DFT results

## wz-Zn0.67Mg0.33O with a cation-site Sr concentration of 16.7%, fully relaxed Zn24Mg16Sr8O48 supercell, one special quasi-random structure
PBEsol results
remark: the same calculation in r2SCAN+rVV10 missed its lab check
ion-clamped dielectric constant perpendicular to c: 3.95
electronic dielectric constant along [0001]: 4.01

## wurtzite-type ZnO with sodium substituted on 16.7% and indium on 16.7% of the cation sites, fully relaxed Zn32Na8In8O48 supercell, one special quasi-random structure
HSE06 results
remark: the same calculation in r2SCAN+rVV10 missed its lab check
ion-clamped dielectric constant perpendicular to c: 3.68
electronic dielectric constant along [0001]: 3.73